First-principles data

formula  symmetry  method  remark  result
V3Al2C  P4132  r2SCAN  -  bulk modulus B0 200 GPa
CsBaPuBr6  #163  r2SCAN+U  -  energy above the convex hull 50 meV atom⁻¹; D_calc 3.91 g cm⁻³
ScMgSn  #194  r2SCAN  -  ρλ along the worst axis 27.6 ×10⁻¹⁶ Ω m²
La5CoIn2  #55  r2SCAN  -  La 5d contribution to N(EF) in states per eV per La atom 0.84; La 4f contribution to N(EF) in states per eV per La atom 0.088; Co 3d contribution to N(EF) in states per eV per Co atom 0.31; In 5s contribution to N(EF) in states per eV per In atom 0.016; In 5p contribution to N(EF) in states per eV per In atom 0.74
Ba6P2I3Br  #12  r2SCAN+rVV10  -  mean Bader atomic volume of barium 30.5 Å3; mean Bader atomic volume of phosphorus 43.8 Å3; mean Bader atomic volume of iodine 52.1 Å3; mean Bader atomic volume of bromine 39.9 Å3
Ca5TaN5  #57  HSE06  -  computed E_gap 2.51 eV
La3Ag3Zn8  #71  r2SCAN  -  computed E_gap 0.00 eV
HfRhPtZn  #119  r2SCAN  -  first-neighbor distance r(Hf–Pt) 2.75 Å; first-neighbor distance r(Hf–Rh) 2.75 Å; first-neighbor distance r(Rh–Zn) 2.75 Å
NaSrVF6  #149  r2SCAN+U shifted to the HSE06 gap  -  threshold energy for direct absorption of 1 per micrometer 7.30 eV; computed absorption onset energy minus bandgap 3.57 eV; threshold energy for direct absorption of 10 per micrometer 7.62 eV; linear absorption coefficient (direct transitions, 589 nm) 0.00 per μm; ideal solar cell efficiency for a 0.5 μm thick absorber with direct absorption only 0.0 %
Cr3Fe3GeAs2  P-62m  r2SCAN  -  450 nm reflectance 44 %; 550 nm reflectance 44 %; 633 nm reflectance 45 %; 650 nm reflectance 46 %
Cs2Pa3IrO12  #12  r2SCAN  -  net spin moment 0.00 Bohr magnetons per atom
RbKZn2AsP  #156  r2SCAN+rVV10  -  volume 25.7 Å³ per atom
Zr4Co7Ge6  Im-3m  r2SCAN  -  plasma frequency ωp 1.38 eV; rms Fermi velocity ⟨v_F²⟩^(1/2) 1.55 ×10⁵ m/s; ρ0λ product 44.5 ×10⁻¹⁶ Ω m²; spin polarization of the current 96 %
LaRhCN  P4/nmm  r2SCAN  -  DOS(EF) 0.30 per eV per atom
stannite Cu2HgGeS4  -  r2SCAN shifted to the HSE06 gap  -  static index of refraction (electronic only) 2.93; high-frequency dielectric constant ε∞ 8.58; index of refraction at 589 nm 3.15; long-wavelength birefringence 0.076; birefringence Δn at 589 nm 0.051; threshold energy for direct absorption of 1 per micrometer 1.11 eV
HfZr2Co2  #127  r2SCAN  -  Co-site μ_spin magnitude (incl. SOC) 1.15 Bohr magnetons
Rb4Ce3PuS8  R-3m  r2SCAN+rVV10  -  mean Bader atomic volume of rubidium 28.1 Å3; mean Bader atomic volume of cerium 20.7 Å3; mean Bader atomic volume of plutonium 21.1 Å3; mean Bader atomic volume of sulfur 34.1 Å3
LaNi2SnSb  P4/nmm  r2SCAN  -  volume-specific absorption cross-section σ_abs/V of a small sphere in H₂O (400–700 nm) 18 μm²/μm³; volume-specific absorption cross-section σ_abs/V of a small sphere in H₂O (700–1350 nm) 7.3 μm²/μm³
KCrF3  #123  r2SCAN+U shifted to the HSE06 gap  -  static index of refraction (electronic only) 1.48; high-frequency dielectric constant ε∞ 2.20; index of refraction at 589 nm 1.50; long-wavelength birefringence 0.019; birefringence Δn at 589 nm 0.023; Abbe no. 59
Rh2Ga9  #14  r2SCAN  -  mean Bader atomic volume of rhodium 18.5 Å3; mean Bader atomic volume of gallium 15.8 Å3
Ta2Mo3  P4/mmm  r2SCAN  metallic, and in good metals electrons carry most of the heat  Pugh's ratio B/G 2.61; longitudinal speed of sound 5.35 km/s; transverse sound velocity 2.69 km/s; vm 3.02 km/s; Debye temperature 354 K; glass limit of κ_lat 0.92 W m⁻¹ K⁻¹
La2ZnCrO6  #2  r2SCAN+U  -  maximum sphere-projected spin moment 1.67 Bohr magnetons
CsMgCl3·6H2O  #15  r2SCAN  -  first-neighbor distance r(O–H) 0.97 Å; first-neighbor distance r(Mg–O) 2.06 Å; first-neighbor distance r(H–Cl) 2.19 Å; first-neighbor distance r(Cs–Cl) 3.37 Å
Sc4RhCu2In  #166  r2SCAN  metallic, and in good metals electrons carry most of the heat  Pugh's ratio B/G 2.51; longitudinal speed of sound 5.02 km/s; transverse sound velocity 2.56 km/s; vm 2.87 km/s; Debye temperature 325 K; glass limit of κ_lat 0.81 W m⁻¹ K⁻¹
Sr2VF6  P21/c  r2SCAN+U  -  magnetisation μ0M 0.26 T
Sr3RuN3  #63  r2SCAN  -  first-neighbor distance r(Ru–N) 1.86 Å; first-neighbor distance r(Sr–N) 2.51 Å
Ba2Au3Al5  #72  r2SCAN  -  unscreened Drude plasma energy 3.73 eV; smallest eigenvalue of the unscreened plasma frequency tensor 3.30 eV; lowest plasmon frequency 11.48 eV; plasmonic FOM (−Re ε/Im ε) at 633 nm 0.56; solar absorptance at zero transmittance 37 %; luminous transmittance T_lum for a 10 nm thin film 34 %
Sc5Co4Sn  #123  r2SCAN  -  absorptive part of the interband relative permittivity at 3 eV 18; absorptive part of the interband relative permittivity at 5 eV 8.7
EuLuCuTe3  #63  r2SCAN+rVV10  -  net spin moment 1.17 Bohr magnetons per atom
NaMn2CrF8  #65  r2SCAN+U  -  Curie transition temperature 20 K; mean-field ordering temperature 28 K; Curie–Weiss temperature 23 K; width of the magnon spectrum 8.1 meV; spin-wave stiffness constant D 7.3 meV Å²; exchange stiffness constant 0.25 pJ/m
Ca3Pd12Bi  #123  r2SCAN  -  volume 17.1 Å³ per atom
Ca3La2N4  C2/m  r2SCAN  -  elastic stiffness C44 25.7 GPa; elastic stiffness C55 35.2 GPa; elastic stiffness C66 28.9 GPa; elastic stiffness C15 3.2 GPa; elastic stiffness C25 14.9 GPa; elastic stiffness C35 34.7 GPa